SrCuMnGe2 [I-4m2, no. 119], (100) face, 6.3 Å slab
functional: hybrid DFT (HSE06)
electron work function: 3.63 eV

InNiGe [F-43m, no. 216], neutral Ge on the In site (Ge_In), pure-element reservoirs, 24-atom supercell
functional: optB86b-vdW
remark: doubtful: it includes the strain energy of another functional's geometry
formation energy E_f: -0.26 eV

ordered LaIn0.5Ga0.5 [Fm-3m, no. 225]
functional: DFT (r2SCAN)
cell volume per atom: 29.0 Å3/atom

V3Al [P4/mmm, no. 123], substitutional Ti impurity at the vanadium site (Ti_V) (9-fold site), 1 in every 24 substituted
functional: hybrid DFT (HSE06)
substitutional energy: -0.09 eV